We ran r²SCAN+rVV10 on hexagonal TiB₂ (10-12)/kesterite Cu₂ZnGeTe₄ (001) and found that its minimum distance across the interface d_min is 2.02 Å and its interface dipole barrier is -1.81 eV.
We ran r²SCAN+rVV10 on SiO₂ (001) (I-42d)/cubic GaP (100) and found that its minimum distance across the interface d_min is 1.67 Å.
We ran r²SCAN+rVV10 on orthorhombic NiSi (001)/rhombohedral LaAlO₃ (01-12) and found that its minimum distance across the interface d_min is 1.66 Å.
We ran r²SCAN+rVV10 on cubic VN (100)/cubic CdS (100) and found that its minimum distance across the interface d_min is 2.31 Å and its interface dipole barrier is -0.302 eV.
When cubic C (111)/orthorhombic SrH₂ (001), fit 3 is calculated with r²SCAN+rVV10, the minimum distance across the interface d_min is 1.10 Å.
We ran r²SCAN+rVV10 on β′-NbRu (101)/anti-Ruddlesden–Popper Ca₄Bi₂O (001) and found that its minimum distance across the interface d_min is 2.88 Å and its interface dipole barrier is 1.04 eV.
When orthorhombic BaZnOS (010)/cubic Si (111), fit 2 is calculated with r²SCAN+rVV10, the minimum distance across the interface d_min is 2.24 Å.
When Pmmn RuB2(110) on I-42d AgAlSe2(110) is calculated with r²SCAN+rVV10, the minimum distance across the interface d_min is 2.18 Å and the interface dipole barrier is 0.577 eV.
When cubic VN (100)/cubic Cs₂SnCl₆ (100) is calculated with r²SCAN+rVV10, the minimum distance across the interface d_min is 3.05 Å and the interface dipole barrier is 0.473 eV.
We ran r²SCAN+rVV10 on Im-3m K(111) on Fm-3m Cs2GeF6(111), fit 2 and found that its minimum distance across the interface d_min is 2.64 Å and its interface dipole barrier is 1.32 eV.
We ran r²SCAN+rVV10 on cubic LiZn (111)/trigonal HfS₂ (0001) and found that its minimum distance across the interface d_min is 2.27 Å and its interface dipole barrier is -2.24 eV.
When hexagonal Nb₂GaC (0001)/rhombohedral BaTiO₃ (11-20) is calculated with r²SCAN+rVV10, the minimum distance across the interface d_min is 2.14 Å and the interface dipole barrier is 1.15 eV.
We ran r²SCAN+rVV10 on bcc W (110)/ferroelectric orthorhombic HfO₂ (110), fit 3 and found that its minimum distance across the interface d_min is 2.02 Å and its interface dipole barrier is 2.15 eV.
When Fdd2 Y3Ge5(010) on R-3m Bi2Te2Se(0001) is calculated with r²SCAN+rVV10, the minimum distance across the interface d_min is 2.77 Å and the interface dipole barrier is -0.501 eV.
We ran r²SCAN+rVV10 on hexagonal Mg (10-11)/hexagonal CrSi₂ (10-10) and found that its minimum distance across the interface d_min is 2.60 Å and its interface dipole barrier is 0.198 eV.
When β-WP₂ (010)/InSe (0001) (P6₃/mmc) is calculated with r²SCAN+rVV10, the minimum distance across the interface d_min is 3.26 Å and the interface dipole barrier is 0.196 eV.
We ran r²SCAN+rVV10 on pyrite-type PdAs₂ (100)/stannite Ag₂ZnSnS₄ (110), fit 2 and found that its minimum distance across the interface d_min is 2.30 Å and its interface dipole barrier is -0.00527 eV.
When cubic YZn (110)/pyrochlore La₂Zr₂O₇ (110) is calculated with r²SCAN+rVV10, the minimum distance across the interface d_min is 2.12 Å and the interface dipole barrier is 1.37 eV.
We ran r²SCAN+rVV10 on NaCl-type ThGe (100)/trigonal CaMg₂Bi₂ (0001) and found that its minimum distance across the interface d_min is 2.63 Å and its interface dipole barrier is 0.113 eV.
We ran r²SCAN+rVV10 on bcc Ta (111)/tetragonal BaTe₃ (101), fit 2 and found that its minimum distance across the interface d_min is 2.83 Å and its interface dipole barrier is -0.247 eV.
We ran r²SCAN+rVV10 on Fm-3m ScSb(100) on R-3m CuFeO2(01-12) and found that its minimum distance across the interface d_min is 2.04 Å and its interface dipole barrier is -0.494 eV.
When cubic TaIr₃ (110)/cubic Dy₂O₃ (110) is calculated with r²SCAN+rVV10, the minimum distance across the interface d_min is 1.93 Å and the interface dipole barrier is 2.18 eV.
When P63/mmc C(0001) on C2/m MgV2O6(001) is calculated with r²SCAN+rVV10, the minimum distance across the interface d_min is 3.09 Å and the interface dipole barrier is -0.323 eV.
When rhombohedral Ni₃Se₂ (10-11)/hexagonal CrSi₂ (10-10) is calculated with r²SCAN+rVV10, the minimum distance across the interface d_min is 2.25 Å.
We ran r²SCAN+rVV10 on orthorhombic W₂C (010)/orthorhombic MgB₇ (011) and found that its minimum distance across the interface d_min is 1.59 Å and its interface dipole barrier is -0.346 eV.
We ran r²SCAN+rVV10 on fcc Al (111)/antifluorite Li₂O (111) and found that its minimum distance across the interface d_min is 1.89 Å and its interface dipole barrier is 3.31 eV.
When tetragonal Cr₅B₃ (001)/sulvanite-type Cu₃VSe₄ (100) is calculated with r²SCAN+rVV10, the minimum distance across the interface d_min is 2.45 Å and the interface dipole barrier is -0.542 eV.
We ran r²SCAN+rVV10 on tetragonal Cu₂ZnSnSe₄ (100)/cubic GaAs (100) and found that its minimum distance across the interface d_min is 2.34 Å.
When P63/mmc Mg(10-10) on Fm-3m NaH(100) is calculated with r²SCAN+rVV10, the minimum distance across the interface d_min is 2.07 Å and the interface dipole barrier is 1.87 eV.
We ran r²SCAN+rVV10 on SiO₂ (001) (P4₁2₁2)/hexagonal GaN (10-10) and found that its minimum distance across the interface d_min is 1.76 Å and its interface dipole barrier is 0.504 eV.
When hexagonal Ta₄AlC₃ (0001)/cubic CaSe (100) is calculated with r²SCAN+rVV10, the minimum distance across the interface d_min is 2.75 Å and the interface dipole barrier is 2.47 eV.
When Im-3m Na(110) on R-3m CaGa2As2(11-20) is calculated with r²SCAN+rVV10, the minimum distance across the interface d_min is 2.74 Å and the interface dipole barrier is -0.803 eV.